Li5Ba6Cu5MgGe4Si2S24 (P2) by hybrid DFT (HSE06) → calculated minimum direct energy gap 2.11 eV